1. PbZn3S4 (space group R3m): DFT-PBE cell volume per atom 23 Å³ per atom
2. Ga2InNSb2 (space group P3m1, no. 156): PET-OMat-S (machine-learned potential) cell volume per atom 25 Å³ per atom
3. CHfNV (space group R3m, no. 160): DFT-PBEsol cell volume per atom 10 Å³ per atom
4. TiSi (space group Cmmm), +3% biaxial strain in the (100) plane: DFT-PBEsol cell volume per atom 15 Å³ per atom